First-principles data

| crystal | system | method | remark | (+1/-1) charge transition level above the VBM of amorphous In₃GaZn₂O₈ [eV] |
|---|---|---|---|---|
| In_Hf near the a-HfO₂/a-In₃GaZn₂O₈ interface | 2.1 Å from interface 2 in a-HfO₂, coordinated by 7 O | TASK | one site in one model; the glass itself may hold the carrier; involves a charge at which the stack's own anions bond to each other; the same calculation in HSE06 missed its lab check | 0.23 |